Calculated properties

| Compound | Space group | Theory | Result |
|---|---|---|---|
| Ti5Si | P-62m | DFT-r2SCAN | bulk elastic modulus 130 GPa |
| monoclinic Ag₅Al₂ | C2/c | DFT-r2SCAN | imaginary dielectric function ε2 (interband only) at 0.5 eV 88; imaginary dielectric function ε2 (interband only) at 0.75 eV 46; imaginary dielectric function ε2 (interband only) at 1 eV 33; imaginary dielectric function ε2 (interband only) at 1.25 eV 18; imaginary dielectric function ε2 (interband only) at 1.5 eV 12; imaginary dielectric function ε2 (interband only) at 2 eV 10 |
| monoclinic Li₄TiTe₃O₁₂ | P2 | DFT-r2SCAN | energy separation between the two highest valence bands 1.21 eV |
| BaCoCm2S5 | I4/mcm | DFT-r2SCAN | E_hull 20 meV atom⁻¹; cohesive energy 5.16 eV atom⁻¹; mass per unit volume 6.93 g/cc; total magnetic moment 0.00 μB per formula unit; ΔHf (incl. SOC) -1.916 eV atom⁻¹ |